* Cu$_2$SnTe$_3$ (121) with a TaO$_2$ (100) overlayer, coincidence cell 3: r2SCAN+rVV10 work of separation W$_{sep}$ 0.922 J/m2, shortest interatomic distance across the interface 2.27 angstrom, work function of TaO$_2$ minus that of Cu$_2$SnTe$_3$ -0.202 eV
* Mo$_2$N (001) with a BaNb$_7$O$_9$ (001) overlayer: r2SCAN+rVV10 work of separation W$_{sep}$ 3.05 J/m2, shortest interatomic distance across the interface 2.10 angstrom, work function of BaNb$_7$O$_9$ minus that of Mo$_2$N -0.590 eV
* junction between Ge and Si$_{0.34375}$Ge$_{0.65625}$ on a (110) Ge substrate: HSE06 with spin–orbit coupling CBM of Si$_{0.34375}$Ge$_{0.65625}$ relative to Ge -0.0372 eV, VBM of Ge relative to Si$_{0.34375}$Ge$_{0.65625}$ 0.223 eV, computed bandgap of Ge 0.716 eV, computed bandgap of Si$_{0.34375}$Ge$_{0.65625}$ 0.902 eV
* Pm-3m TbMg(110) on F-43m BeSe(110): r2SCAN+rVV10 with HSE06 band edges (remark: this method failed a lab check: a barrier's change between two metals on one substrate; 4f levels left out) Schottky barrier Φ$_n$ 0.969 eV, Schottky barrier Φ$_p$ 2.37 eV
* AlGaAs$_2$ (100) [zincblende (110)]/rhombohedral InSe (0001) junction: r2SCAN+rVV10 with HSE06 band edges VBM of AlGaAs$_2$ relative to InSe 0.217 eV, CBM of AlGaAs$_2$ relative to InSe 0.843 eV
* BaMoO$_4$ (112) with an Yb (100) overlayer, coincidence cell 2: r2SCAN+rVV10 (remark: this method failed a lab check: work of separation) work of separation W$_{sep}$ 1.59 J/m2
* TiSi$_2$/InP (001) metal-semiconductor junction: r2SCAN meta-GGA interfacial energy 1.08 J/m2
* LiOH (001)/SnO$_2$ (100) junction: r2SCAN+rVV10 with HSE06 band edges VBM of LiOH relative to SnO$_2$ 2.39 eV, CBM of LiOH relative to SnO$_2$ 5.73 eV